ordered Al0.6Ga0.4As [Imm2, orthorhombic] by TM -> E_f -0.4 eV/atom
Ti6CN5 [R32] by r²SCAN+rVV10 -> E_f -1.4 eV/atom
Ag2GeLa2Mg2Si3 [C2, monoclinic] by DFT-HSE06 -> E_f -0.5 eV/atom
Ba2CaWO6 [C2/m] by r²SCAN+rVV10 -> E_f -3.1 eV/atom
Zn6S3Te2Se [C2] by PET-OMat-S (machine-learned potential) -> E_f -0.6 eV/atom
LuTiSbO6 [P312] by DFT (LDA) (remark: doubtful: it includes the strain energy of another functional's geometry) -> E_f -2.9 eV/atom
ordered Ga2Te0.5Se2.5 [P1, triclinic] by PET-OMat-S (machine-learned potential) -> E_f -0.5 eV/atom
Cd4S2SeTe [Amm2, orthorhombic] by r²SCAN+SOC -> E_f -0.7 eV/atom
NbRe3 [P4_2/mmc, tetragonal] by PET-MAD-S 1.6 (machine-learned potential) -> E_f -0.1 eV/atom
Ta3Cu2 [I4/mmm] by SevenNet-0 (machine-learned potential) -> E_f 0.0 eV/atom
InLu3S [Pm-3m, cubic] by DFT-r2SCAN -> E_f -0.9 eV/atom
SSe5SnZr2 [P3m1, trigonal] by rVV10 -> E_f -1.0 eV/atom
CuRhTa6W4 [I4/mmm, tetragonal] by DFT (LDA) (remark: doubtful: it includes the strain energy of another functional's geometry) -> E_f -0.1 eV/atom
Pd7Ni [Fm-3m] by MACE-MPA-0 (machine-learned potential) -> E_f 0.0 eV/atom
GeIn2Te4 [R3m, rhombohedral] by r²SCAN+rVV10+SOC -> E_f -0.3 eV/atom
Rb2Cs2HgP2 [R-3m] by PET-MAD-S 1.6+D3(BJ) (machine-learned potential) -> E_f -0.5 eV/atom
Ge4LuZr [Pm, monoclinic] by DFT-PBEsol (remark: doubtful: it relaxed to a cell whose proportions differ from the given one's by over 8%) -> E_f -0.7 eV/atom
Ba2Cd3Ge4Mg [C222, orthorhombic] by vdW-DF3-opt1 -> E_f -0.4 eV/atom
F6LiTc [Fm-3m, cubic] by DFT-r2SCAN -> E_f -2.4 eV/atom
MgSe3TeZn3 [Amm2, orthorhombic] by r²SCAN+D3(BJ) (remark: doubtful: it includes the strain energy of another functional's geometry) -> E_f -0.9 eV/atom
Ir2RhV [P4/mmm, tetragonal] by DFT-PBEsol -> E_f -0.5 eV/atom
La4SnSe3 [I4/mmm] by DFT-HSE06 -> E_f -1.9 eV/atom
MgP2 [Pna2_1, orthorhombic] by DFT (LDA) -> E_f -0.4 eV/atom
Br3CdPZn2 [Pm, monoclinic] by DFT-r2SCAN -> E_f -0.8 eV/atom
Ba2NaSr [Pmmm, orthorhombic] by DFT-PBEsol -> E_f 0.0 eV/atom
Au2V3 [I4/mmm, tetragonal] by DFT-r2SCAN -> E_f -0.1 eV/atom
Co3IrNb2 [R-3m, rhombohedral] by RPA@r²SCAN -> E_f -0.2 eV/atom
Ga2O6Sr3 [I4/mmm, tetragonal] by DFT-PBEsol -> E_f -2.5 eV/atom
MgZn2S2Se [I-4m2] by DFT (LDA) -> E_f -1.0 eV/atom
AgHf2Pd [Fm-3m, cubic] by DFT-PBEsol -> E_f -0.3 eV/atom
L1₁-ordered CuPt by WC (remark: doubtful: it includes the strain energy of another functional's geometry) -> E_f -0.1 eV/atom
TaNb2 [Cmmm] by DFT-HSE06 -> E_f 0.0 eV/atom